Calculated properties

| crystal | space group | case | functional | remark | result |
|---|---|---|---|---|---|
| MgHfCu4 | F-43m | - | PET-OMAD-S (machine-learned potential) | - | lowest zone-center optical phonon frequency (negative if imaginary) 105.5 cm⁻¹ |
| H8Si | I-4m2, no. 119 | - | LDA | - | lowest zone-center optical phonon frequency (negative if imaginary) 108.8 cm⁻¹ |
| AgF4Ni | Cmmm, no. 65 | - | HSE06 | - | lowest zone-center optical phonon frequency (negative if imaginary) 44.76 cm⁻¹ |
| Lu3CP | Cmcm | - | PBEsol | - | lowest zone-center optical phonon frequency (negative if imaginary) 59.67 cm⁻¹ |
| CaInSbSe | R3m, no. 160 | - | SevenNet-l3i5 (machine-learned potential) | - | lowest zone-center optical phonon frequency (negative if imaginary) 30.49 cm⁻¹ |
| CuO8Zn7 | P4/mmm, no. 123 | - | MACE-MPA-0 (machine-learned potential) | - | lowest zone-center optical phonon frequency (negative if imaginary) 101.1 cm⁻¹ |
| LiLa2NbO6 | P21/c | - | PBEsol | - | lowest zone-center optical phonon frequency (negative if imaginary) 69.00 cm⁻¹; direction-averaged optical dielectric constant 5.028; n_∞ (orientational average) 2.242 |
| B3Ga2Hf5 | R-3m, no. 166 | - | MACE-MPA-0 (machine-learned potential) | - | lowest zone-center optical phonon frequency (negative if imaginary) 48.36 cm⁻¹ |
| Tl3AsSe3 (thallium arsenic selenide) | R3m, no. 160 | uniaxial [1-100] strain of +2.25%, laterally clamped | PBEsol | - | lowest zone-center optical phonon frequency (negative if imaginary) 18.17 cm⁻¹ |
| In2Mg2O5 | P6_3/mmc, no. 194 | - | PBEsol | - | lowest zone-center optical phonon frequency (negative if imaginary) 39.07 cm⁻¹ |
| BaS4Sn3 | Cmmm, no. 65 | - | AM05 | - | lowest zone-center optical phonon frequency (negative if imaginary) -117.2 cm⁻¹ |
| ZrPtSSe3 | Pm | - | MACE-MPA-0+D3(BJ) (machine-learned potential) | - | lowest zone-center optical phonon frequency (negative if imaginary) 69.00 cm⁻¹ |
| CaK2O7Ta2 | I4/mmm, no. 139 | - | SevenNet-0 (machine-learned potential) | - | lowest zone-center optical phonon frequency (negative if imaginary) -96.72 cm⁻¹ |
| BIn3N4 | P-6m2, no. 187 | - | PET-OMAD-S (machine-learned potential) | - | lowest zone-center optical phonon frequency (negative if imaginary) -405.4 cm⁻¹ |
| C28H16N2 | C2/c, no. 15 | pressure: 1.5 GPa | PET-MAD-S 1.6+D3(BJ) (machine-learned potential) | doubtful: it relaxed to a cell whose proportions differ from the given one's by over 8% | lowest zone-center optical phonon frequency (negative if imaginary) 28.76 cm⁻¹ |
| BaMoS4 | I41/a | - | PET-MAD-S 1.6 (machine-learned potential) | - | lowest zone-center optical phonon frequency (negative if imaginary) 19.62 cm⁻¹ |
| spinel Ge2N4Si | - | -1.5% (001) biaxial strain | PBEsol | - | lowest zone-center optical phonon frequency (negative if imaginary) 138.9 cm⁻¹; direction-averaged optical dielectric constant 6.219; n_∞ (orientational average) 2.494 |
| Ga5PdRu4 | P4/mmm, no. 123 | - | PBEsol | - | lowest zone-center optical phonon frequency (negative if imaginary) 59.73 cm⁻¹ |
| Ce2O2Cl5 | Cmmm | - | r²SCAN | - | lowest zone-center optical phonon frequency (negative if imaginary) 43.57 cm⁻¹ |
| Mn2AlZn | P4/mmm | - | HSE06 | doubtful | lowest zone-center optical phonon frequency (negative if imaginary) 153.6 cm⁻¹ |
| CuPd2Zr | I4/mmm, no. 139 | - | SevenNet-l3i5 (machine-learned potential) | - | lowest zone-center optical phonon frequency (negative if imaginary) 116.8 cm⁻¹ |
| IrNi7 | P4/mmm, no. 123 | - | SevenNet-0 (machine-learned potential) | - | lowest zone-center optical phonon frequency (negative if imaginary) -77.74 cm⁻¹ |
| NpPt | Cmcm, no. 63 | +2% (001) biaxial strain | PBEsol | - | lowest zone-center optical phonon frequency (negative if imaginary) 47.68 cm⁻¹ |
| AuGa4Pt3 | P4/mmm, no. 123 | - | PET-OMAD-S (machine-learned potential) | doubtful: it relaxed to a cell whose proportions differ from the given one's by over 8% | lowest zone-center optical phonon frequency (negative if imaginary) 26.11 cm⁻¹ |